DFT results

VSb(SeO3)4 (space group P21/c) by r2SCAN -> conduction-band effective mass 7.30 m₀